We ran RPBE on substitutional Ni on the Al site at the Σ5 (210)[001] symmetric tilt grain boundary in L1₂-ordered Al3Sc (1.12 nm² per solute atom) (remark: not checked against measurements) and found that its segregation energy from a substitutional site in bulk Al3Sc (negative if bound) (most stable site) is -0.81 eV.
When Co-for-Al substitution at the coincidence-site-lattice interface of Al3Sc(111) with O-terminated α-quartz SiO2(0001) (solute replacing Al, d = 1.3 Å from the interface plane, solute density 1/0.87 nm⁻², coincidence cell 3:4, twist 30°, ε(SiO2) = 1.7%, 1.7%) is calculated with r2SCAN (remark: not checked against measurements; an idealized interface, with no sites tried inside the SiO2; the partner has distorted; a lower structure may exist), the segregation energy from a substitutional site in bulk Al3Sc (negative if bound) is -0.09 eV.
We ran r2SCAN on sulfur on Al sites in the Al3Sc(111) / N-terminated TiN(111) coincidence interface (substitutional at the most loosely packed Al site, 0.87 nm² per solute, 1:4 supercell matching, rotation 0°, in-plane strain in TiN of -3.4% and -3.4%) (remark: not checked against measurements; an idealized interface, with no sites tried inside the TiN) and found that its segregation energy from a substitutional site in bulk Al3Sc (negative if bound) is -0.51 eV.
We ran RPBE+D4 on S substituting for Al at the coincidence interface of Al3Sc(111) with two sheets of graphene (one solute atom per 0.87 nm², matched at 3:16 surface cells, rotated by 30°, graphene strained by 1.8% and 1.8%) (remark: not checked against measurements; an idealized interface, with no sites tried inside the graphene) and found that its segregation energy from a substitutional site in bulk Al3Sc (negative if bound) (most stable site) is -1.66 eV.